Rb$_{16}$K$_{16}$NaO$_8$Cl$_{15}$ [P2], (010) facet by r2SCAN+rVV10 -> surface energy 0.10 J/m²
2H-BaNiO3 [P63/mmc], (10-10) surface, no spin by r2SCAN+U -> surface energy 0.69 J/m²
Ti$_2$FeCo$_3$Ge$_2$ [Pn$\bar{3}$m], (211) facet by DFT-r2SCAN -> surface energy 2.36 J/m²
Sc$_2$Fe$_3$Co [Cmcm], (110) facet by DFT-r2SCAN -> surface energy 1.97 J/m²
GeSi$_4$C$_5$ [I$\bar{4}$], (211) facet by DFT-r2SCAN (remark: may be polar) -> surface energy 3.56 J/m²
Zn2Ti3Nb2N4 [R-3m], (0001) surface by DFT-r2SCAN -> surface energy 0.88 J/m²
ordered inverse spinel magnesium orthotitanate, (103) facet by DFT-r2SCAN (remark: may be polar) -> surface energy 1.57 J/m²
PdBi [P63/mmc], (10-12) surface by r2SCAN+rVV10 -> surface energy 0.99 J/m²
TiNbV$_2$O$_9$F [P4/n], (001) facet by r2SCAN+U+rVV10 -> surface energy 0.39 J/m²
AgZnInSe$_3$ [Cm], (51$\bar{2}$) facet by r2SCAN+rVV10 -> surface energy 0.49 J/m²
Tl2S3 [P3m1], (10-13) surface by DFT-r2SCAN (remark: perhaps lowered by a distortion) -> surface energy 0.11 J/m²
NiIrSb [P6$_3$/mmc], (10$\bar{1}$1) facet, non-spin-polarized by DFT-r2SCAN (remark: perhaps lowered by a distortion) -> surface energy 0.55 J/m²
Pd$_2$Cu$_3$Hg$_2$ [Cmcm], (010) facet by DFT-r2SCAN -> surface energy 0.44 J/m²
CdGa4O7 [C2/c], (100) surface by DFT-r2SCAN -> surface energy 1.15 J/m²
FeCo2Ge4 [C2/m], (11-1) surface by DFT-r2SCAN -> surface energy 1.32 J/m²
Pt$_3$CuBe$_4$ [Im$\bar{3}$m], (310) facet by DFT-r2SCAN -> surface energy 1.90 J/m²
Sr$_3$Te$_2$S [P$\bar{3}$m1], (01$\bar{1}$2) facet by r2SCAN+rVV10 -> surface energy 0.44 J/m²
LiAl$_5$Sb$_4$Te$_2$ [C2], (310) facet by DFT-r2SCAN (remark: may be polar) -> surface energy 0.56 J/m²
wurtz-stannite Li$_2$CdSiS$_4$, (120) facet by DFT-r2SCAN -> surface energy 0.33 J/m²
As$_2$O$_5$ (arsenic pentoxide) [P4$_1$2$_1$2], (100) facet by r2SCAN+rVV10 -> surface energy 0.94 J/m²
PbLa$_7$GaAl$_7$O$_{24}$ [P1], (01$\bar{1}$) facet by DFT-r2SCAN -> surface energy 1.46 J/m²
CsBaPtAu [Pmmn], (001) surface by DFT-r2SCAN -> surface energy 0.08 J/m²
GeIrO$_4$ [Cmmm], (310) facet by DFT-r2SCAN -> surface energy 1.61 J/m²
Sr4WO7 [P21], (001) surface by DFT-r2SCAN -> surface energy 0.78 J/m²
La$_6$Pd$_{16}$In$_7$ [Fm$\bar{3}$m], (111) facet by DFT-r2SCAN -> surface energy 1.07 J/m²
ScIn2Se4 [R-3m], (0001) surface by r2SCAN+rVV10 -> surface energy 0.15 J/m²
ScNi$_4$Si [P6$_3$/mmc], (20$\bar{2}$3) facet, non-spin-polarized by DFT-r2SCAN -> surface energy 2.03 J/m²
MgSb2O6 [P321], (30-32) surface by r2SCAN+rVV10 -> surface energy 1.69 J/m²
KW$_{19}$N$_{30}$ [P$\bar{6}$], (0001) facet by DFT-r2SCAN -> surface energy 0.40 J/m²
NiGaAl [F$\bar{4}$3m], (211) facet, non-spin-polarized by DFT-r2SCAN -> surface energy 1.44 J/m²
NaCd$_3$O$_4$ [Pm$\bar{3}$m], (310) facet by DFT-r2SCAN -> surface energy 0.90 J/m²
BaCuGe [C2/m], (130) facet by DFT-r2SCAN -> surface energy 0.69 J/m²